First-principles data

Stillinger-Weber (force field) gives Zn$_6$CdS$_7$ in R3m (+3.6% [11$\bar{2}$0]/[0001] shear strain) an energy relative to the unstrained cell of 2.035 meV/atom and a shear stress of 0.919 GPa. revTPSS predicts that ordered Mg$_{0.5}$Cd$_{0.5}$S in R3m (+0.5% [0001] uniaxial strain) has an energy relative to the unstrained cell of 0.108 meV/atom and a uniaxial stress, positive in tension of 0.338 GPa. PET-MAD-S 1.6 (machine-learned potential) gives InGa2P3 in Cmc21 (+1.2% biaxial strain in the (100) plane) an energy relative to the unstrained cell of 3.114 meV/atom and a mean in-plane stress, positive in tension of 1.867 GPa. SevenNet-0+D3(BJ) (machine-learned potential) gives monoclinic Y$_2$O$_3$ in C2/m (+1.5% [100] uniaxial strain) an energy relative to the unstrained cell of 1.072 meV/atom and a uniaxial stress, positive in tension of 1.656 GPa. optB88-vdW gives PdSe$_2$ in P2$_1$/c (-1% equibiaxial strain in (001)) an energy relative to the unstrained cell of 0.619 meV/atom and a mean in-plane stress, positive in tension of -0.354 GPa. DFT-r2SCAN gives PbPdF$_6$ in R$\bar{3}$ (+2% equibiaxial strain in (0001)) an energy relative to the unstrained cell of 0.815 meV/atom and a mean in-plane stress, positive in tension of 0.393 GPa. LAK predicts that ordered Ge$_{0.25}$Si$_{0.75}$ in P3m1 ((0001) in-plane biaxial strain of +2.4%, no out-of-plane cell relaxation) has an energy relative to the unstrained cell of 17.05 meV/atom and a mean in-plane stress, positive in tension of 5.132 GPa. DFT-r2SCAN predicts that Al$_2$GaN$_3$ in P3m1 (-3% [0001] uniaxial strain) has an energy relative to the unstrained cell of 13.29 meV/atom and a uniaxial stress, positive in tension of -13.00 GPa. MACE-MPA-0 (machine-learned potential) gives SnCd$_3$Se$_4$ in I$\bar{4}$2m (+2% [100] uniaxial strain) an energy relative to the unstrained cell of 0.538 meV/atom and a uniaxial stress, positive in tension of 0.280 GPa. MACE-MPA-0 (machine-learned potential) gives zincblende SiC (-0.5% equibiaxial strain in (111)) an energy relative to the unstrained cell of 0.944 meV/atom and a mean in-plane stress, positive in tension of -2.883 GPa. DFT-PBEsol predicts that TaLi$_7$O$_6$ in R3 (-0.75% equibiaxial strain in (11$\bar{2}$0)) has an energy relative to the unstrained cell of 0.605 meV/atom and a mean in-plane stress, positive in tension of -1.415 GPa. MACE-MPA-0 (machine-learned potential) gives NiFePt$_2$Ca$_4$N$_2$ in I4/mmm (-1.6% equibiaxial strain in (001)) an energy relative to the unstrained cell of 5.214 meV/atom and a mean in-plane stress, positive in tension of -3.004 GPa. DFT-r2SCAN gives ordered Hg$_{0.8}$Zn$_{0.2}$Se$_{0.4}$Te$_{0.6}$ in Imm2 (+4.5% [001]/[010] shear strain) an energy relative to the unstrained cell of 4.179 meV/atom and a shear stress of 0.951 GPa. DFT-r2SCAN predicts that Pb3SnSTe3 in R3m (-1% uniaxial strain along [0001]) has an energy relative to the unstrained cell of 0.581 meV/atom and a uniaxial stress, positive in tension of -0.356 GPa. MACE-MPA-0 (machine-learned potential) gives ordered Sn$_{0.125}$Si$_{0.875}$ in I$\bar{4}$2m ((001) in-plane biaxial strain of -3%, no out-of-plane cell relaxation) an energy relative to the unstrained cell of 23.59 meV/atom and a mean in-plane stress, positive in tension of -5.991 GPa. PBEsol+D3 predicts that wurtzite ZnO in P63mc (+2.25% shear strain between [0001] and [1-100]) has an energy relative to the unstrained cell of 0.529 meV/atom and a shear stress of 0.532 GPa. DFT-PBEsol predicts that monoclinic HfO2 in P21/c (+2.25% shear strain between [001] and [010]) has an energy relative to the unstrained cell of 1.776 meV/atom and a shear stress of 2.209 GPa. PET-OMAD-S (machine-learned potential) predicts that InPd$_3$ in Pm$\bar{3}$m (+2% uniaxial deformation along [001], cell otherwise fixed) has an energy relative to the unstrained cell of 3.520 meV/atom and a uniaxial stress, positive in tension of 3.509 GPa. PET-MAD-S 1.6+D3(BJ) (machine-learned potential) gives ordered K$_2$Si$_{0.5}$Ge$_{0.5}$P$_2$ in I222 (+2% [001] uniaxial strain) an energy relative to the unstrained cell of 1.573 meV/atom and a uniaxial stress, positive in tension of 0.895 GPa. DFT-PBEsol predicts that ordered Cs$_{0.5}$Rb$_{1.5}$KAs in P3m1 (-2% [0001] uniaxial strain) has an energy relative to the unstrained cell of 1.252 meV/atom and a uniaxial stress, positive in tension of -0.517 GPa. DFT-r2SCAN predicts that GaAlNP in P3m1 (-2.25% uniaxial strain along [11-20], other dimensions held) has an energy relative to the unstrained cell of 4.994 meV/atom and a uniaxial stress, positive in tension of -4.900 GPa. DFT-PBEsol predicts that Na2CdSTe in P3m1 (+2.25% shear strain between [1-100] and [0001]) has an energy relative to the unstrained cell of 0.591 meV/atom and a shear stress of 0.329 GPa. DFT-r2SCAN gives Li2MgSiTe4 in I-42m (uniaxial strain ∥ [100]: +2%) an energy relative to the unstrained cell of 0.892 meV/atom and a uniaxial stress, positive in tension of 0.483 GPa. MACE-MPA-0 (machine-learned potential) predicts that SrPbHf2O6 in Imm2 (+2% uniaxial strain along [001]) has an energy relative to the unstrained cell of 3.688 meV/atom and a uniaxial stress, positive in tension of 4.149 GPa. rVV10 gives ordered MoS$_{0.75}$Se$_{0.25}$Te in P3m1 ((0001) in-plane biaxial strain of +1.6%, no out-of-plane cell relaxation) an energy relative to the unstrained cell of 6.381 meV/atom and a mean in-plane stress, positive in tension of 2.711 GPa. DFT-HSE06 gives NiMg$_2$N$_2$ in C2/m (+1.5% equibiaxial strain in (001)) an energy relative to the unstrained cell of 4.123 meV/atom and a mean in-plane stress, positive in tension of 3.542 GPa. DFT-r2SCAN predicts that Al$_4$NPAs$_2$ in P$\bar{4}$2m (+2% equibiaxial strain in (001)) has an energy relative to the unstrained cell of 6.937 meV/atom and a mean in-plane stress, positive in tension of 2.952 GPa. optB88-vdW gives cubic BaF$_2$ in Fm$\bar{3}$m (+0.8% equibiaxial strain in (110)) an energy relative to the unstrained cell of 0.535 meV/atom and a mean in-plane stress, positive in tension of 0.749 GPa. DFT-r2SCAN gives γ-WO$_3$ (-3% [100] uniaxial strain) an energy relative to the unstrained cell of 1.177 meV/atom and a uniaxial stress, positive in tension of -2.748 GPa. DFT-PBEsol predicts that wurtzite InSb (-3% equibiaxial strain in (0001)) has an energy relative to the unstrained cell of 18.91 meV/atom and a mean in-plane stress, positive in tension of -3.014 GPa. MS1 gives Ca$_3$SeC$_3$ in Cmmm (+1.5% [010] uniaxial strain) an energy relative to the unstrained cell of 2.317 meV/atom and a uniaxial stress, positive in tension of 2.450 GPa. DFT-r2SCAN gives Al$_5$In$_2$As$_4$P$_3$ in R3m (+1% equibiaxial strain in (0001)) an energy relative to the unstrained cell of 2.364 meV/atom and a mean in-plane stress, positive in tension of 1.601 GPa.